Calculated properties

We ran PET-MAD (a learned potential, unrelaxed) on the selenium dopant replacing silicon at film site 1, next to 2 Ti and 3 Si atoms, in sample 2 of an amorphous Ti0.33Si0.67 contact to silicon and found that its segregation energy from the bulk is -1.26 eV.

When As_Ge on the film side of the a-Ti0.50(Si,Ge)0.50/Si0.5Ge0.5 interface (site 3, coordinated by 1 Ti and 3 Si, sample 7) is calculated with HSE06 + spin-orbit coupling, the segregation energy from the bulk is -1.21 eV and the shift of the electron barrier is -0.126 eV.

When S in a void of the film (site 3, with 3 Ti, 1 Ge and 3 Si as neighbours) at a contact of amorphous Ti0.50(Si,Ge)0.50 on Si0.5Ge0.5, sample 10 is calculated with HSE06 (VASP, unrelaxed), the segregation energy from the bulk is 2.16 eV and the shift of the electron barrier is 0.000510 eV.

We ran r2SCAN (VASP, relaxed, k points: 4) on P for Si in plane 4 (site 1, with 4 Si as neighbours) at a contact of amorphous Ti0.33Si0.67 on Si, sample 3 and found that its segregation energy from the bulk is -0.454 eV, its shift of the electron barrier is -0.874 eV and its volume added by the dopant is -2.12 Å³.